- RbSbAs (space group C2/m): r²SCAN+rVV10 density 4.46 g/cm³, energy above competing phases 17 meV/atom, cohesive energy 2.65 eV/atom
- Hg3Te2Se (space group Cc, monoclinic): r²SCAN+rVV10 net moment 0.00 μB/atom
- Ag2V3PoS6 (space group P-62m, hexagonal): DFT (r2SCAN) net moment 0.00 μB/atom
- TlAgS (space group P21/m, monoclinic): hybrid DFT (HSE06) calculated least direct gap 1.62 eV